Calculated properties

formula & space group & theory & auxiliary-field QMC cohesive energy E$_{coh}$ [eV/atom] & relative correlation contribution to the cohesive energy [%] \\
\hline
tetragonal AlCuSe$_{4}$Zn$_{2}$ & No. 121 & AFQMC on cohesion (with the RPA's size correction) & 3.401 & 40 \\
LiCdSb & F-43m & AFQMC on cohesion (with the RPA's size correction) & 2.33 & 51 \\
cubic Cs$_{2}$F$_{6}$KSb & No. 225 & AFQMC on cohesion (with the RPA's size correction) & 3.816 & 38 \\
half-Heusler LiMgSb & F-43m & AFQMC on cohesion (with the RPA's size correction) & 2.75 & 43 \\